[r2SCAN meta-GGA] BaSb2Po5 [P4/mmm]: V/N = 37.9 Å³ per atom